Calculated properties

At the PBEsol on rescaled r2SCAN geometries level, a free-standing 2.05 nm diameter [0001] nanowire of hexagonal MoP (P-6m2) (73 atoms per unit cell, composition Mo<sub>37</sub>P<sub>36</sub>) (remark: functionals differ widely on its moments; its moments gain little, and may vanish with more k-points) shows a density of states at the Fermi level of 0.559 states/(eV atom).
At the LDA on PBEsol geometries level, randomly placed interstitial O atoms in orthorhombic Co<sub>2</sub>Si (Pnma) (12.0 per 100 host sites, ferromagnetic initial configuration) (remark: any ferromagnetism of this host is weak, and may not be real) shows a density of states at the Fermi level of 0.92 states/(eV atom).
According to RPBE on rescaled r2SCAN geometries, a free-standing 4.09 nm thick (110) film of WSi2 (I4/mmm) (18 atomic layers) has a density of states at the Fermi level of 0.220 states/(eV atom).
According to DFT-PBEsol, randomly placed W atoms on Ir sites in Ir (Fm-3m) (12.0 per 100 lattice sites) has a density of states at the Fermi level of 0.81 states/(eV atom).
According to DFT-PBEsol, randomly placed W atoms on Al sites in cubic ScAl<sub>3</sub> (Pm-3m) (concentration 16% on the aluminum sublattice, 12.0 per 100 sites overall) has a density of states at the Fermi level of 0.47 states/(eV atom).
According to r2SCAN on PBEsol geometries, randomly placed Mo atoms on Al sites in cubic Al (Fm-3m) (c = 5.8/100 per lattice site) has a density of states at the Fermi level of 0.38 states/(eV atom).
At the LDA on PBEsol geometries level, randomly placed F atoms on N sites in trigonal Ta<sub>2</sub>N (P-3m1) (concentration 9% on the nitrogen sublattice, 3.0 per 100 sites overall) (remark: many defects may have changed form on relaxing) shows a density of states at the Fermi level of 0.43 states/(eV atom).
At the LDA on PBEsol geometries level, randomly placed N atoms on Rh sites in orthorhombic RhSi (Pnma) (concentration 12% on the rhodium sublattice, 6.0 per 100 sites overall) (remark: many defects may have changed form on relaxing) shows a density of states at the Fermi level of 0.31 states/(eV atom).
At the PBEsol on rescaled r2SCAN geometries level, a free-standing 1.88 nm thick (101) film of tetragonal HfAl<sub>3</sub> (I4/mmm) (Al3Ti-type (D022), 21 atomic planes, Al termination on both sides, truncated 0.90 Å above the next Al layer) (remark: partly reconstructed from the ideal cut) shows a density of states at the Fermi level of 0.284 states/(eV atom).
At the RPBE on rescaled r2SCAN geometries level, a free-standing 0.6 nm diameter [010] nanowire of orthorhombic AlCu<sub>3</sub> (Pmmn) (a shorter than b, 12 atoms per repeat, as Al<sub>3</sub>Cu<sub>9</sub>) (remark: partly reconstructed from the ideal cut) shows a density of states at the Fermi level of 0.506 states/(eV atom).
According to DFT-PBEsol, amorphous Ru60Al15N25 (melt-quenched) (remark: its elements have begun to separate, so it may depend on the cell's size; a learned potential made the glass) has a density of states at the Fermi level of 0.71 states/(eV atom).
At the LDA on PBEsol geometries level, Ru<sub>36</sub>Al<sub>24</sub>C<sub>40</sub> with an amorphous structure (amorphized by a melt-quench cycle) (remark: some light atoms bonded to each other; not fully relaxed; a learned potential made the glass) shows a density of states at the Fermi level of 0.35 states/(eV atom).
According to RPBE on rescaled r2SCAN geometries, a free-standing 0.45 nm diameter [2-1-10] nanowire of hexagonal Re (P6<sub>3</sub>/mmc) (3 atoms per unit cell) (remark: functionals differ widely on its moments) has a density of states at the Fermi level of 1.40 states/(eV atom).
According to LDA on PBEsol geometries, randomly placed Ar atoms on Mo sites in cubic Mo (Im-3m) (c = 3.0/100 per lattice site) has a density of states at the Fermi level of 0.60 states/(eV atom).
At the DFT-PBEsol level, randomly placed Sn atoms on Si sites in orthorhombic TiSi<sub>2</sub> (Fddd) (concentration 4% on the silicon sublattice, 2.9 per 100 sites overall) shows a density of states at the Fermi level of 0.39 states/(eV atom).
At the PBEsol on rescaled r2SCAN geometries level, a free-standing 0.95 nm diameter [110] nanowire of cubic ScAl<sub>2</sub> (Fd-3m) (21 atoms per unit cell, composition Al<sub>14</sub>Sc<sub>7</sub>) (remark: the density wasn't fully converged) shows a density of states at the Fermi level of 1.37 states/(eV atom).
At the PBEsol + non-self-consistent spin-orbit coupling on rescaled r2SCAN geometries level, a free-standing 1.13 nm thick (101) film of tetragonal W<sub>2</sub>N (I4<sub>1</sub>/amd) (18-atomic-layer slab, W-terminated on both sides, each cut 0.94 Å above the next N/W layer) (remark: functionals differ widely on its moments) shows a density of states at the Fermi level of 0.647 states/(eV atom).
At the DFT-r2SCAN level, a free-standing 2.33 nm thick (110) film of cubic AlOs (Pm-3m) (number of atomic layers N = 11) shows a density of states at the Fermi level of 0.710 states/(eV atom).
At the DFT-r2SCAN level, a free-standing 0.36 nm thick (101) film of Os2Al3 (I4/mmm) (6 atomic layers, both faces Al-terminated and cut 0.59 Å above the next Al layer) shows a density of states at the Fermi level of 0.425 states/(eV atom).
According to LDA on PBEsol geometries, Ru<sub>35</sub>Zr<sub>65</sub> with an amorphous structure (amorphized by a melt-quench cycle) (remark: not fully relaxed; a learned potential made the glass) has a density of states at the Fermi level of 0.95 states/(eV atom).
According to DFT-r2SCAN, a free-standing 0.45 nm thick (10-11) film of hexagonal Ti (P6<sub>3</sub>/mmc) (slab of 4 atomic layers cleaved to leave Ti 0.37 Å above the underlying plane on each face) (remark: magnetic here, unlike the bulk, perhaps spuriously) has a density of states at the Fermi level of 0.0839 states/(eV atom).
At the r2SCAN on PBEsol geometries level, antisite disorder in orthorhombic TiAl<sub>2</sub> (Cmmm) (S = 0.74, where S = 1 is full order and S = 0 a random alloy, magnetic moments started ferromagnetic) (remark: this functional tends to overestimate metals' moments; relaxed without spin) shows a density of states at the Fermi level of 0.54 states/(eV atom) and an energy above the perfect crystal of 0.114 eV/atom.
According to PBEsol + non-self-consistent spin-orbit coupling on rescaled r2SCAN geometries, a free-standing 0.59 nm thick (001) film of tetragonal TaAs (I4<sub>1</sub>md) (asymmetric slab of 4 atomic layers, ordered F adlayer (8.4 atoms/nm²) on the Ta-terminated top surface) has a density of states at the Fermi level (per atom of the conductor) of 0.617 states/(eV atom).
According to r2SCAN on PBEsol geometries, randomly placed Ag atoms on Co sites in cubic CoSi<sub>2</sub> (Fm-3m) (concentration 17% on the cobalt sublattice, 5.8 per 100 sites overall) has a density of states at the Fermi level of 0.24 states/(eV atom).